{"formula": "ordered NiSn₁.₂₅Ge₀.₇₅", "sg": "P4̄3m, #215", "case": "uniaxially strained by +2.4% along [001], zero transverse strain", "xc": "DFT (PBEsol)", "near-Fermi-level density of states (DOS, window half-width ≈ 0.4 eV) [states/eV per atom]": 0.396, "elastic strain energy [meV/atom]": 5.198, "uniaxial stress (tension positive) [GPa]": 3.844}
{"formula": "Sn₃S₂Se₄", "sg": "P3̄m1, #164", "case": "ε_biax = +4.5% in the (0001) plane", "xc": "HSE06+D3", "remark": "without LO-TO splitting", "ω_max(Γ) [cm⁻¹]": 303}
{"formula": "AlInBeTeSe₃", "sg": "P1, #1", "case": "P = 6 GPa", "xc": "DFT (PBEsol)", "remark": "without LO-TO splitting", "ω_max(Γ) [cm⁻¹]": 526}
{"formula": "La₃O₄At", "sg": "P4/mmm, #123", "xc": "r2SCAN+D3(BJ)-ATM", "low-frequency dielectric constant": 16.7}